Computed values

crystal & method & remark & result \\
\hline
decomposition of surface-bound CH$_{3}$NCH$_{2}$ to surface-bound CH$_{3}$NCH and hydrogen adatom on Rh(111) & harmonic transition-state theory on RPBE//rev-vdW-DF2 & - & log10 of the forward rate constant in s⁻¹ at 200 °C 9.6; log10 of the forward rate constant in s⁻¹ at 300 °C 10.2; log10 of the forward rate constant in s⁻¹ at 400 °C 10.7; log10(k$_{rev}$/s⁻¹) at 300 °C, per site at unit coverages 6.8; log₁₀ of the surface reaction probability per collision from the gas phase at 300 °C -2.5 \\
decomposition of surface-bound SiCl$_{2}$(CH$_{3}$)$_{2}$ to surface-bound SiCl(CH$_{3}$)$_{2}$ and chlorine adatom on Ni(111) & harmonic transition-state theory on RPBE//rev-vdW-DF2 & further bonds break past the saddle; the reactant is unbound in this method, so this means little & log10 of the forward rate constant in s⁻¹ at 200 °C 2.0; log10 of the forward rate constant in s⁻¹ at 300 °C 3.8; log10 of the forward rate constant in s⁻¹ at 400 °C 5.0 \\
decomposition of surface-bound CH$_{2}$C(O)CHCO to surface-bound CHC(O)CHCO and hydrogen adatom on Ru(10$\bar{1}$1) & harmonic transition-state theory on optB88-vdW//rev-vdW-DF2 & the same calculation in rev-vdW-DF2 missed its lab check on barriers & log10 of the forward rate constant in s⁻¹ at 200 °C 4.9; log10 of the forward rate constant in s⁻¹ at 300 °C 6.4; log10 of the forward rate constant in s⁻¹ at 400 °C 7.4; log10(k$_{rev}$/s⁻¹) at 300 °C, per site at unit coverages 7.0 \\
decomposition of surface-bound CH$_{3}$C(CH)OH to surface-bound CH$_{3}$C(CH)O and hydrogen adatom on Mo(110) & harmonic transition-state theory on r2SCAN+rVV10//rev-vdW-DF2 & the same calculation in rev-vdW-DF2 missed its lab check on barriers & log10 of the forward rate constant in s⁻¹ at 200 °C 9.5; log10 of the forward rate constant in s⁻¹ at 300 °C 10.2; log10 of the forward rate constant in s⁻¹ at 400 °C 10.7; log10(k$_{rev}$/s⁻¹) at 300 °C, per site at unit coverages -1.0 \\
decomposition of surface-bound CH$_{2}$NH$_{2}$ to surface-bound CHNH$_{2}$ and hydrogen adatom on Cu(111) & harmonic transition-state theory on r2SCAN+rVV10//rev-vdW-DF2 & the same calculation in rev-vdW-DF2 missed its lab check on barriers & log10 of the forward rate constant in s⁻¹ at 200 °C 3.7; log10 of the forward rate constant in s⁻¹ at 300 °C 5.5; log10 of the forward rate constant in s⁻¹ at 400 °C 6.7; log10(k$_{rev}$/s⁻¹) at 300 °C, per site at unit coverages 7.9 \\
the reaction SiH2I2* → SiH2I* + I* on Si-terminated tetragonal MoSi2(112) & harmonic transition-state theory on RPBE//rev-vdW-DF2 & the reactant is unbound in this method, so this means little & log10 of the forward rate constant in s⁻¹ at 200 °C 10.5; log10 of the forward rate constant in s⁻¹ at 300 °C 10.8; log10 of the forward rate constant in s⁻¹ at 400 °C 11.0 \\
Br atom transfer from adsorbed Al(CH$_{3}$)Br$_{2}$ to the Al-terminated Al$_{3}$Ta(110) surface, leaving Al(CH$_{3}$)Br* & harmonic transition-state theory on r2SCAN+rVV10//rev-vdW-DF2 & the same calculation in rev-vdW-DF2 missed its lab check on barriers & log10 of the forward rate constant in s⁻¹ at 200 °C 7.4; log10 of the forward rate constant in s⁻¹ at 300 °C 8.3; log10 of the forward rate constant in s⁻¹ at 400 °C 8.9; log10(k$_{rev}$/s⁻¹) at 300 °C, per site at unit coverages 11.5; log₁₀ of the surface reaction probability per collision from the gas phase at 300 °C 0.0 \\
surface dissociation step CH$_{3}$O* + * → HCHO* + H* on Al/Sc-terminated Al$_{3}$Sc(111) & harmonic transition-state theory on RPBE//rev-vdW-DF2 & - & log10 of the forward rate constant in s⁻¹ at 200 °C -0.9; log10 of the forward rate constant in s⁻¹ at 300 °C 1.4; log10 of the forward rate constant in s⁻¹ at 400 °C 3.0; log10(k$_{rev}$/s⁻¹) at 300 °C, per site at unit coverages 4.5 \\
reaction TaCp2* → Ta(Cp)* + (Cp)* on Si-terminated TaSi2(10-12) & harmonic transition-state theory on rev-vdW-DF2 & this method missed its lab check on barriers; the surface itself rearranges; the barrier may be far too high, as the path may not begin at the reactant's lowest pose & log10 of the forward rate constant in s⁻¹ at 200 °C 9.0; log10 of the forward rate constant in s⁻¹ at 300 °C 9.7; log10 of the forward rate constant in s⁻¹ at 400 °C 10.2; log10(k$_{rev}$/s⁻¹) at 300 °C, per site at unit coverages -0.5 \\
surface reaction CH$_{2}$CH* + O* ⟶ CH$_{2}$C* + OH* on the Co(0001) slab & harmonic transition-state theory on rev-vdW-DF2 & this method missed its lab check on barriers & log10 of the forward rate constant in s⁻¹ at 200 °C, per site at unit coverages 3.4; log10 of the forward rate constant in s⁻¹ at 300 °C, per site at unit coverages 5.2; log10 of the forward rate constant in s⁻¹ at 400 °C, per site at unit coverages 6.4; log10(k$_{rev}$/s⁻¹) at 300 °C, per site at unit coverages 5.0 \\
SiI$_{2}$N(C(CH$_{3}$)(NCH(CH$_{3}$)$_{2}$))(CH(CH$_{3}$)$_{2}$)* → SiIN(C(CH$_{3}$)(NCH(CH$_{3}$)$_{2}$))(CH(CH$_{3}$)$_{2}$)* + I* on the Ni/Si-terminated NiSi(111) surface & harmonic transition-state theory on optB88-vdW//rev-vdW-DF2 & the same calculation in rev-vdW-DF2 missed its lab check on barriers; the saddle has no imaginary mode on a rigid slab; close to its periodic image, so may depend on the cell's size & log10 of the forward rate constant in s⁻¹ at 200 °C 11.6; log10 of the forward rate constant in s⁻¹ at 300 °C 11.8; log10 of the forward rate constant in s⁻¹ at 400 °C 11.9 \\
the reaction Nb(CH3)2Cl* → Nb(CH3)Cl* + CH3* on Si-terminated NbSi2(10-12) & harmonic transition-state theory on r2SCAN+rVV10//rev-vdW-DF2 & the same calculation in rev-vdW-DF2 missed its lab check on barriers; the surface itself rearranges & log10 of the forward rate constant in s⁻¹ at 200 °C 6.4; log10 of the forward rate constant in s⁻¹ at 300 °C 7.5; log10 of the forward rate constant in s⁻¹ at 400 °C 8.3 \\
surface dissociation step AlClF* + * → AlCl* + F* on Al/Rh-terminated RhAl(110) & harmonic transition-state theory on rev-vdW-DF2 & this method missed its lab check on barriers & log10 of the forward rate constant in s⁻¹ at 200 °C 4.2; log10 of the forward rate constant in s⁻¹ at 300 °C 5.8; log10 of the forward rate constant in s⁻¹ at 400 °C 6.9; log10(k$_{rev}$/s⁻¹) at 300 °C, per site at unit coverages 10.7 \\
dissociation step CH$_{3}$NH$_{2}$(a) → CH$_{3}$(a) + NH$_{2}$(a) on the Si-terminated C49-TiSi$_{2}$(021) slab (bulk cell with a < c < b) & harmonic transition-state theory on r2SCAN+rVV10//rev-vdW-DF2 & the same calculation in rev-vdW-DF2 missed its lab check on barriers & log10 of the forward rate constant in s⁻¹ at 200 °C 0.6; log10 of the forward rate constant in s⁻¹ at 300 °C 3.0; log10 of the forward rate constant in s⁻¹ at 400 °C 4.7; log10(k$_{rev}$/s⁻¹) at 300 °C, per site at unit coverages -13.6; log₁₀ of the surface reaction probability per collision from the gas phase at 300 °C -4.3 \\
dissociation of Al(CH$_{3}$CH(CH$_{2}$)CH$_{3}$)2Br* into Al(CH$_{3}$CH(CH$_{2}$)CH$_{3}$)Br* and CH$_{3}$CH(CH$_{2}$)CH$_{3}$* on Al-terminated γ-TiAl(110) & harmonic transition-state theory on r2SCAN+rVV10//rev-vdW-DF2 & the same calculation in rev-vdW-DF2 missed its lab check on barriers; the slab's lower magnetic state isn't used & log10 of the forward rate constant in s⁻¹ at 200 °C 11.9; log10 of the forward rate constant in s⁻¹ at 300 °C 12.1; log10 of the forward rate constant in s⁻¹ at 400 °C 12.2; log10(k$_{rev}$/s⁻¹) at 300 °C, per site at unit coverages 10.5; log₁₀ of the surface reaction probability per collision from the gas phase at 300 °C 0.0 \\
the reaction SiH2F2* → SiH2F* + F* on Si-terminated MnP-type RhSi(011) (axes b < a < c) & harmonic transition-state theory on RPBE//rev-vdW-DF2 & further bonds break past the saddle & log10 of the forward rate constant in s⁻¹ at 200 °C 8.2; log10 of the forward rate constant in s⁻¹ at 300 °C 9.0; log10 of the forward rate constant in s⁻¹ at 400 °C 9.5; log10(k$_{rev}$/s⁻¹) at 300 °C, per site at unit coverages 1.5; log₁₀ of the surface reaction probability per collision from the gas phase at 300 °C -7.9 \\